Y$_{8}$Ge$_{3}$PTe$_{4}$ in No. 166 by r2SCAN+rVV10 → density of states at the Fermi level with spin-orbit coupling 0.17 per eV per atom
NdCuSb$_{2}$ in No. 129 by r2SCAN → density of states at the Fermi level with spin-orbit coupling 0.32 per eV per atom
Ag$_{4}$Au$_{5}$ in No. 139 by r2SCAN → density of states at the Fermi level with spin-orbit coupling 0.25 per eV per atom
YbPtAs in No. 194 by r2SCAN → density of states at the Fermi level with spin-orbit coupling 2.31 per eV per atom
Y$_{2}$PtTe in No. 166 by r2SCAN+rVV10 → density of states at the Fermi level with spin-orbit coupling 0.50 per eV per atom
PdCr$_{2}$Te$_{4}$ in No. 227 by r2SCAN+rVV10 → density of states at the Fermi level with spin-orbit coupling 0.42 per eV per atom
Rh2AuGa in P4/mmm by r2SCAN → density of states at the Fermi level with spin-orbit coupling 0.73 per eV per atom
TiTa$_{2}$V$_{2}$B$_{6}$ in No. 65 by r2SCAN → density of states at the Fermi level with spin-orbit coupling 0.19 per eV per atom, cohesive energy per atom with spin-orbit coupling (SOC) 6.94 eV per atom
ScHfZn$_{6}$ in No. 38 by r2SCAN → density of states at the Fermi level with spin-orbit coupling 0.37 per eV per atom, cohesive energy per atom with spin-orbit coupling (SOC) 2.64 eV per atom
RaYbAgS3 in C2/m by r2SCAN → density of states at the Fermi level with spin-orbit coupling 0.84 per eV per atom
MgPt2Al in Fm-3m by r2SCAN → density of states at the Fermi level with spin-orbit coupling 0.39 per eV per atom, cohesive energy per atom with spin-orbit coupling (SOC) 4.83 eV per atom
La$_{2}$Fe$_{4}$Sb$_{5}$ in No. 8 by r2SCAN → density of states at the Fermi level with spin-orbit coupling 0.46 per eV per atom